crystal & symmetry & case & method & maximum local spin moment [Bohr magnetons] \\
\hline
Mn2SSe & C222 & +2.25% shear strain between [001] and [100] & PBEsol & 3.935 \\
BMn$_2$O$_4$ & P2$_1$/c, #14 & - & r2SCAN & 4.500 \\
V$_3$Cu$_3$O$_8$ (vanadium copper oxide) & R$\bar{3}$m, #166 & - & r2SCAN & 1.290 \\
FeO$_4$SiTl & P2$_1$3, #198 & - & r2SCAN & 4.080 \\